Simulation summary

Al2B3N5 (I-4m2) (at 4 GPa) was studied in PBEsol, where its static relative permittivity equals 9.2.
Within HSE06+D3, ScI3 (scandium triiodide) (No. 148) (-1.5% isotropic strain within the (0001) plane) is found to have a computed smallest valence-to-conduction band gap at the same k-point of 3.317 eV, a strain energy per atom of 2.286 meV per atom and a mean biaxial stress (tension positive) of -0.593 GPa.
Within HSE06, HfZrO4 (Cmmm) (at 3 GPa) is found to have a computed smallest valence-to-conduction band gap at the same k-point of 5.244 eV.
W8SiGe3 (No. 89) was studied in HSE06 (remark: without LO-TO splitting), where its highest Γ-point phonon frequency equals 442 cm⁻¹.
Within rVV10, Hf2GeS4Se2 (Cm) (on the lattice of Hf2ZrS4Se2) is found to have a lowest zone-centre optic mode frequency (negative when imaginary) of -64.82 cm⁻¹.
KCd4Sb3 (No. 123) was studied in LDA, where its computed bandgap equals 0.00 eV.
PtTe2 (P-3m1) (-0.5% uniaxial strain along [11-20]) was studied in r2SCAN+SOC, where its density of states within about 0.2 eV of the Fermi energy equals 0.386 states/eV per atom, its Fermi-surface average of vF equals 4.837 10⁵ m/s, its strain energy per atom equals 0.196 meV per atom and its uniaxial stress (tension positive) equals -0.515 GPa.
Within PBEsol on HSE06 bands+SOC, defect chalcopyrite zinc thiogallate is found to have an isotropically averaged electron mobility μe at room temperature of 296.9 cm²/Vs, an electron mobility in the ab plane at room temperature of 311.0 cm²/Vs, a c-axis electron mobility at room temperature of 268.8 cm²/Vs, a directionally averaged hole mobility at room temperature of 22.12 cm²/Vs, a hole mobility perpendicular to the c axis at room temperature of 22.21 cm²/Vs and a μh along c at room temperature of 21.95 cm²/Vs.
Within PET-OMAD-S (machine-learned potential), YZnGa (No. 186) is found to have a lowest zone-centre optic mode frequency (negative when imaginary) of 104.0 cm⁻¹.
Ga4AlBSb6 (No. 156) was studied in PET-MAD-S 1.6 (machine-learned potential), where its Voigt–Reuss–Hill shear modulus equals 33.77 GPa, its Young's modulus (Voigt–Reuss–Hill average) equals 83.87 GPa, its elastic stiffness c11 equals 101.0 GPa, its elastic stiffness c12 equals 31.82 GPa, its elastic stiffness c13 equals 25.16 GPa and its elastic stiffness c33 equals 121.5 GPa.
Within PBEsol, HfPdAgAl (No. 216) is found to have a lowest zone-centre optic mode frequency (negative when imaginary) of 99.96 cm⁻¹.
Lu2C3N6 (No. 155) (+2.25% equibiaxial strain in (10-10), other strain components zero) was studied in r²SCAN, where its lowest zone-centre optic mode frequency (negative when imaginary) equals 93.22 cm⁻¹, its average high-frequency dielectric constant equals 3.607 and its long-wavelength refractive index n∞ averaged over polarisation directions equals 1.899.
Within LAK, HfV2Al2In2 (No. 44) (remark: doubtful: it includes the strain energy of another functional's geometry) is found to have a heat of formation of -0.08 eV/atom.
InBP2 (No. 160) (uniaxial strain ε = +2.4% along [1-100]) was studied in PET-OMAD-S (machine-learned potential), where its mean atomic volume equals 17.9 Å^3/atom.
Pt6MgAl (No. 225) was studied in EAM (force field), where its Voigt–Reuss–Hill shear modulus equals 59.13 GPa, its Young's modulus (Voigt–Reuss–Hill average) equals 163.8 GPa, its highest Γ-point phonon frequency of the simulation cell equals 404.8 cm⁻¹, its Poisson's ratio (Voigt–Reuss–Hill average) equals 0.385, its polycrystalline longitudinal sound velocity equals 4.372 km/s and its polycrystalline shear wave velocity equals 1.888 km/s.
In3Te4 (R-3m) (-1.5% uniaxial strain along [1-100]) was studied in r2SCAN+D3(BJ), where its a equals 4.226 Å, its cell length c equals 41.50 Å, its density equals 6.569 g/cm3, its mean nearest-neighbour (NN) spacing equals 2.916 Å, its d_min(In–first shell) equals 2.851 Å and its largest In–ligand distance in the first coordination shell equals 3.228 Å. Measurements on unstrained In3Te4 (hR7, R-3m) find a = 4.27, c = 40.9 Å.
Within r2SCAN+SOC, BaAu3 (No. 166) is found to have a mean atomic volume of 26.1 Å^3/atom.
Within r²SCAN, WZr3Si3Ge (Pm) is found to have a mean atomic volume of 16.9 Å^3/atom.
Within r²SCAN, MnRhPtSn (F-43m) is found to have a mean atomic volume of 15.9 Å^3/atom.
Within r²SCAN, Ca3AuN (Pm-3m) (+1.2% uniaxial strain along [001]) is found to have a lowest zone-centre optic mode frequency (negative when imaginary) of 68.40 cm⁻¹.
ScAlO3 (R3c) was studied in PBEsol, where its elastic stiffness c13 equals 99.58 GPa, its elastic stiffness c33 equals 252.0 GPa, its elastic stiffness c44 equals 104.2 GPa, its Poisson's ratio (Voigt–Reuss–Hill average) equals 0.269, its polycrystalline longitudinal sound velocity equals 8.957 km/s and its polycrystalline shear wave velocity equals 5.032 km/s. Experimentally, ScAlO3 (perovskite, Pnma) has a longitudinal speed of sound of 10.08 km/s (isotropic aggregate) and a transverse speed of sound of 5.72 km/s (isotropic aggregate value).
RbNaTe (No. 129) was studied in PBEsol, where its lowest zone-centre optic mode frequency (negative when imaginary) equals 51.69 cm⁻¹, its average high-frequency dielectric constant equals 4.338, its orientation-averaged phonon thermal conductivity at room temperature equals 1.389 W m⁻¹ K⁻¹, its 300 K lattice thermal conductivity (LTC) transverse to the c axis equals 1.552 W m⁻¹ K⁻¹, its κL along the c axis at room temperature equals 1.062 W m⁻¹ K⁻¹ and its average lattice thermal conductivity of the isotopically pure crystal at room temperature equals 1.399 W m⁻¹ K⁻¹.
Mo6B2Ge (P312) was studied in HSE06, where its polycrystalline longitudinal sound velocity equals 6.024 km/s, its polycrystalline shear wave velocity equals 3.068 km/s and its Debye temperature from elastic constants equals 416.9 K.
Cd5SeTe4 (No. 44) was studied in PBEsol, where its lowest zone-centre optic mode frequency (negative when imaginary) equals 29.29 cm⁻¹, its orientation-averaged phonon thermal conductivity at room temperature equals 4.222 W m⁻¹ K⁻¹ and its average lattice thermal conductivity of the isotopically pure crystal at room temperature equals 4.264 W m⁻¹ K⁻¹.